Simulation summary

Crystal	Symmetry	Case	Method	Result
Rb2Te2S	Cc	interstitial H	the study of a defect (r2SCAN+rVV10, against HSE06's band edges)	defect's formation energy in mid-gap, under the growth that favours it 1.05 eV
MgSc2S4	Fd-3m	interstitial H	the study of a defect (r2SCAN, against HSE06's band edges)	defect's formation energy in mid-gap, under the growth that favours it 1.42 eV
Li2Be3S4 (lithium beryllium sulfide)	No. 115	P_{S}	the study of a defect (r2SCAN, against HSE06's band edges, with one trapped carrier's self-interaction removed)	defect's formation energy in mid-gap, under the growth that favours it 0.44 eV
Li2ThTe3	C2/m	interstitial H	the study of a defect (r2SCAN+rVV10, against HSE06's band edges)	defect's formation energy in mid-gap, under the growth that favours it 1.31 eV
NaBaSb (sodium barium antimonide)	No. 189	H_{i}	the study of a defect (r2SCAN, against HSE06's band edges)	defect's formation energy in mid-gap, under the growth that favours it 1.25 eV
Cs2PbBr6 (cesium lead bromide)	No. 14	H_{i}	the study of a defect (r2SCAN+rVV10, against HSE06's band edges)	defect's formation energy in mid-gap, under the growth that favours it -0.13 eV
K2NaSb (potassium sodium antimonide)	No. 194	H_{i}	the study of a defect (r2SCAN, against HSE06's band edges)	defect's formation energy in mid-gap, under the growth that favours it 1.09 eV
Pb3Ta4O13 (lead tantalum oxide)	No. 160	Pt_{Ta}	the study of a defect (r2SCAN, against HSE06's band edges)	defect's formation energy in mid-gap, under the growth that favours it 0.37 eV; peak of the defect's emission 1.97 eV; defect's classical barrier to capture 0.88 eV
AgMg2InTe4 (silver magnesium indium telluride)	No. 7	H_{i}	the study of a defect (r2SCAN, against HSE06's band edges)	defect's formation energy in mid-gap, under the growth that favours it 1.71 eV; formation energy of interstitial H⁺ at the valence-band top 0.75 eV
KCaBr3	Cmcm	interstitial H	the study of a defect (r2SCAN, against HSE06's band edges)	defect's formation energy in mid-gap, under the growth that favours it 2.43 eV
ZnAl2S4 (zinc aluminum sulfide)	No. 227	Mg_{Al}	the study of a defect (r2SCAN, against HSE06's band edges, with one trapped carrier's self-interaction removed)	defect's formation energy in mid-gap, under the growth that favours it 0.23 eV
InAlS3 (indium aluminum sulfide)	No. 36	P_{S}	the study of a defect (r2SCAN+rVV10, against HSE06's band edges, with one trapped carrier's self-interaction removed)	defect's formation energy in mid-gap, under the growth that favours it 1.33 eV; peak energy of the acceptor's emission 1.28 eV; defect's classical barrier to capture 0.83 eV